Compound & System & Theory & Remark & Result \\
\hline
amorphous InGaZnO4 (cooled at 270 K/ps) & Ga atom (bonded to 4 O; 3.55 Å from the defect) at an O vacancy (charge 0; the missing O was bonded to 2 In, 1 Ga and 1 Zn; nearest metals Zn at 1.8 Å, In at 1.9 Å, In at 2.7 Å, Ga at 3.3 Å and Ga at 3.5 Å) & HSE06 on r2SCAN geometries & such values missed their lab check; a learned potential made the glass; includes a lasting rearrangement of the glass & quadrupole coupling C_Q of ⁷¹Ga -9.3 MHz \\
gas-phase reaction Ir(guan)3 → Ir(guan)2 + guan & guan: N,N'-diisopropyl-2-dimethylamidoguanidinato & PBE0-D3(BJ) & not checked against measurements & bond dissociation enthalpy at 298 K 273.7 kJ/mol; reaction entropy at 298 K and 1 bar 281 J/(mol K) \\
amorphous indium gallium oxide with an atomic In:Ga ratio of 3:1 & In atom (bonded to 6 O; 3.64 Å from the defect) at an O vacancy holding two H (charge +2; as one H on metal and a hydroxyl; the missing O was bonded to 1 In and 2 Ga; nearest metals In at 1.8 Å, Ga at 1.8 Å, Ga at 2.7 Å, Ga at 2.9 Å and Ga at 3.5 Å) & HSE06 on r2SCAN geometries & such values missed their lab check, which had only other elements; a learned potential made the glass & quadrupole coupling C_Q of ¹¹⁵In 233 MHz \\
amorphous SiO2 with 4.1 OH per nm² & reaction O-[C3H9Si]* + Mo(NtBu)2(NMe2)2 → O-Mo(NtBu)2(NMe2)* + [C3H9Si]NMe2 (Mo(NtBu)2(NMe2)2 = bis(tert-butylimido)bis(dimethylamido)molybdenum) at a full inhibitor layer of (dimethylamino)trimethylsilane (bound by SiMe3(NMe2) + H* → SiC3H9* + C2H7N; 2.8 per nm²), less one molecule per cell,, 1.45 nm² cell, gas at 10 Pa & transition-state theory on ωB97M-V//r2SCAN+rVV10 & not checked against measurements; an unconfirmed saddle; one patch of a glass that a learned potential made; the slab has a lower form; with estimated vibrations & log10 of the rate constant of the reaction from the adsorbed state in s⁻¹ (250 °C) -8.7 \\